Calculated properties

Calculations on the (110) surface of VMo9As8 (P4/m) (slab: large) with RPBE yield a RPBE-calculated hydrogen adsorption energy ΔE_H* of 0.11 eV, a RPBE-calculated nitrogen adsorption energy ΔE_N* of 0.29 eV and a hydrogen adsorption energy minus nitrogen adsorption energy calculated with the RPBE functional of -0.18 eV.
With r2SCAN+rVV10, we obtain for Cs3YRu4Si2P2 (Cmcm) a mean atomic volume of 33.4 Å³ per atom.
With r²SCAN, we obtain for Ba2Au2Si (Cmcm) a ΔHf of -0.69 eV atom⁻¹.
Calculations on KNaSrTeI2 (Ibam) with r2SCAN+rVV10 yield a ΔHf of -1.69 eV atom⁻¹.